Simulation summary

Compound, Symmetry, Case, Method, Result
ScGa3O3N2, "P6_3/mmc, no. 194", -, HSE06, computed least direct gap 3.85 eV; density 5.42 g/cm³; energy above competing phases 52 meV/atom
Mg2SbN3, "C2/m, no. 12", -, HSE06, computed least direct gap 3.54 eV
CaMnZnAs2, "P3m1, no. 156", -, HSE06, computed least direct gap 1.54 eV
Ra2BeF6, Fm-3m, -, r2SCAN, computed least direct gap 8.03 eV
LiHf2N3, "Cmcm, no. 63", -, PBE, computed least direct gap 0.71 eV
CHPO, "Pmn2_1, no. 31", -, r2SCAN, computed least direct gap 3.36 eV
CsAlTe2, "I4/mcm, no. 140", -, HSE06, computed least direct gap 2.96 eV; computed band gap with spin-orbit coupling 2.37 eV
Ca2ZnP2, "Cmc2_1, no. 36", -, HSE06, computed least direct gap 2.01 eV
NaSb(CO3)2, "R-3, no. 148", -, r2SCAN, computed least direct gap 3.71 eV
Ga4SiS4, "I-4, no. 82", -, HSE06, computed least direct gap 3.14 eV
LiCaFeSb2, P21/c, -, r2SCAN, computed least direct gap 0.47 eV
SrAg2GeSe4, "I222, no. 23", -, HSE06, computed least direct gap 0.84 eV
BiSbO3, "F-43m, no. 216", -, HSE06, computed least direct gap 3.88 eV
LuSF, P4/nmm, -, HSE06, computed least direct gap 2.33 eV
RbIF2, "Pnnm, no. 58", -, HSE06, computed least direct gap 4.18 eV
marcasite-type OsSb2, -, NSP calculation, r2SCAN+rVV10, computed least direct gap 0.96 eV